First-principles data

LiCaYMg3N4 (P3m1) by r²SCAN+rVV10 → modulus of elasticity in shear 87 GPa, E-modulus 211 GPa
hexagonal Al$_3$BaK$_2$Si$_3$ (#193) by r2SCAN → modulus of elasticity in shear 31 GPa, E-modulus 75 GPa
monoclinic AuMg$_2$I$_5$ (#12) by r2SCAN → modulus of elasticity in shear 5 GPa, E-modulus 12 GPa
Co8Ir15Zn9 (P3m1) by r2SCAN → modulus of elasticity in shear 115 GPa, E-modulus 299 GPa
trigonal In$_2$ZnAs$_2$Te (#156) by r²SCAN+rVV10 → modulus of elasticity in shear 27 GPa, E-modulus 69 GPa
cubic Ga$_{16}$Pt$_{16}$Ta$_{15}$Ti (#217) by r2SCAN → modulus of elasticity in shear 67 GPa, E-modulus 179 GPa
hexagonal IrRh$_3$ (#194) by r2SCAN → modulus of elasticity in shear 116 GPa, E-modulus 309 GPa
tetragonal Os$_5$Ti$_4$Si (#123) by PBEsol → modulus of elasticity in shear 143 GPa, E-modulus 366 GPa
BaScHfAsSe3 (Pnma) by r2SCAN → modulus of elasticity in shear 37 GPa, E-modulus 93 GPa
Ni2Al2O2(AsO3)(AsO4) (P-1) by r²SCAN+U → modulus of elasticity in shear 70 GPa, E-modulus 174 GPa
rhombohedral CuLiSi$_2$B$_{12}$ (#160) by r2SCAN → modulus of elasticity in shear 154 GPa, E-modulus 361 GPa
monoclinic Ga$_2$Au$_2$Cu$_7$Pt$_4$Ir (#10) by r2SCAN → modulus of elasticity in shear 50 GPa, E-modulus 139 GPa